Calculated properties

crystal & symmetry & system & theory & remark & result \\
\hline
NbVN2 & P-6 & neutral V vacancy (site 3 of 3), 36-atom cell & r2SCAN+D3(BJ)-ATM & - & density of states within about 0.4 eV of the Fermi level 0.267 states/eV per atom \\
2H-barium cobaltite & - & barium-site strontium (SrBa), doped with 25% strontium & r2SCAN meta-GGA & doubtful: the cells may differ in a second way, such as a distortion that only some of them made, so their differences needn't come from the stated change & density of states within about 0.4 eV of the Fermi level 0.350 states/eV per atom \\
orthorhombic N3NbTa2 & Pmm2, No. 25 & neutral vacancy on the nitrogen sublattice (VN) (site 2 of 4), supercell size: 24 atoms & DFT (PBE) & - & density of states within about 0.4 eV of the Fermi level 0.228 states/eV per atom \\
RuAl & R-3m & neutral Ru-on-Al antisite, under +1% of biaxial strain in the (111) plane, 32-atom cell & revPBE & - & density of states within about 0.4 eV of the Fermi level 0.827 states/eV per atom \\
tetragonal BiIn2Sb & P4mm, No. 99 & neutral fluorine interstitial (F_{i}), supercell size: 32 atoms & vdW-DF-C09 & - & density of states within about 0.4 eV of the Fermi level 0.304 states/eV per atom \\
orthorhombic GeNi4Si3 & Amm2, No. 38 & silicon-site aluminum (AlSi) (6-fold site), doped with 8.33% aluminum & r2SCAN meta-GGA & - & density of states within about 0.4 eV of the Fermi level 0.257 states/eV per atom \\
monoclinic Ba2BiSb2 & C2/m, No. 12 & neutral vacancy on the antimony sublattice (VSb), supercell size: 25 atoms & DFT (PBEsol) & - & density of states within about 0.4 eV of the Fermi level 0.311 states/eV per atom \\
PbSiGe2 & R3m & - & MS2 & - & density of states within about 0.4 eV of the Fermi level 0.133 states/eV per atom \\
orthorhombic HfYZr2 & Pmm2, No. 25 & - & DFT (PBE) & - & density of states within about 0.4 eV of the Fermi level 1.087 states/eV per atom \\
Zr2AlC MAX phase & P63/mmc & neutral Al vacancy, 32-atom cell & DFT-LDA & - & density of states within about 0.4 eV of the Fermi level 0.471 states/eV per atom \\
tetragonal MgAgSb (magnesium silver antimonide) & I-4m2, No. 119 & antimony-site selenium (SeSb), (001)-oriented, in-plane biaxial strain of +1.2%, 1 of 8 sites doped & r2SCAN+rVV10 & - & density of states within about 0.4 eV of the Fermi level 0.143 states/eV per atom \\
rhombohedral CNTi2 & R-3m, No. 166 & - & r2SCAN meta-GGA & - & density of states within about 0.4 eV of the Fermi level 0.308 states/eV per atom \\
cubic Co4CuNiS8 & F-43m, No. 216 & - & DFT-LDA & - & density of states within about 0.4 eV of the Fermi level 0.496 states/eV per atom; energy of mixing from CuCo2S4 and NiCo2S4 in the Fd-3m structure 4.455 meV/atom \\
cubic B6Mg3Ni20 & Fm-3m, No. 225 & - & DFT (PBEsol) & doubtful & density of states within about 0.4 eV of the Fermi level 0.735 states/eV per atom \\
tetragonal HfC (hafnium carbide) & I4/mmm, No. 139 & carbon-site fluorine (FC), (001)-oriented, in-plane biaxial strain of +1%, 1 of 16 sites doped & DFT (PBEsol) & - & density of states within about 0.4 eV of the Fermi level 0.196 states/eV per atom \\
trigonal Ag5Au & P-3m1, No. 164 & silver-site lithium (LiAg) (site 2 of 3), substituted fraction x = 1/20 & DFT (PBE) & doubtful & density of states within about 0.4 eV of the Fermi level 0.255 states/eV per atom \\
zinc-blende GeSn & - & germanium-site arsenic (AsGe), doped with 25% arsenic & LAK & doubtful & density of states within about 0.4 eV of the Fermi level 0.254 states/eV per atom \\
cubic C3NTi4 & Pm-3m, No. 221 & - & DFT (PBE) & - & density of states within about 0.4 eV of the Fermi level 0.238 states/eV per atom \\
rhombohedral VF3 (vanadium(III) fluoride) & R-3c, No. 167 & - & BLYP & doubtful & density of states within about 0.4 eV of the Fermi level 0.658 states/eV per atom; spin polarisation near the Fermi level 100 % \\
WMo3N4 & P-3m1 & Bi substituting for Mo (site 1 of 2), 16.7% Bi & DFT (PBE) & - & density of states within about 0.4 eV of the Fermi level 0.398 states/eV per atom \\
HfZrN2 & C2/m & - & WC & - & density of states within about 0.4 eV of the Fermi level 0.318 states/eV per atom \\
rhombohedral C3GeSn4 & R3m, No. 160 & neutral interstitial carbon (C_{i}), supercell size: 32 atoms & r2SCAN meta-GGA & - & density of states within about 0.4 eV of the Fermi level 0.144 states/eV per atom \\
rhombohedral Au3Be4Cd & R3, No. 146 & beryllium-site zinc (ZnBe) (13-fold site), doped with 6.25% zinc & r2SCAN meta-GGA & - & density of states within about 0.4 eV of the Fermi level 0.195 states/eV per atom \\
orthorhombic Hf3N8Nb5 & Amm2, No. 38 & - & r2SCAN meta-GGA & - & density of states within about 0.4 eV of the Fermi level 0.289 states/eV per atom \\